First-principles data

Within r2SCAN meta-GGA, a Ga atom (bonded to 4 O; to 5 O without the defect; 3.13 Å from the defect) at an O vacancy (charge +2; the missing O was bonded to 1 In, 1 Ga and 2 Zn; nearest metals Zn at 1.8 Å, Zn at 1.8 Å, Ga at 2.7 Å, In at 3.0 Å and Zn at 3.0 Å) in amorphous InGaZnO4 (cooled at 3 K/ps) (remark: not checked against measurements; a learned potential made the glass; includes a lasting rearrangement of the glass; without the cell's charged background, about 0.2 eV higher per unit of positive charge; with the core hole its sign may differ) is found to have an initial-state Ga 1s core-level shift (CLS) from the mean Ga binding energy in the defect-free film of 0.28 eV and an initial-state Ga 1s core-level shift (CLS) from the same atom's binding energy in the pristine structure of 0.25 eV.